Crystal & Space group & Case & Functional & Mean relative phonon linewidth at 300 K (r2SCAN+U) [%] & Wave-like tunneling fraction of the lattice thermal conductivity at 300 K from the Boltzmann transport equation with r2SCAN+U [%] \\
\hline
Gd$_3$CuO$_6$ & P$\bar{1}$, no. 2 & temperature: 300 & Boltzmann equation in r2SCAN+U & 2.5 & 13.00 \\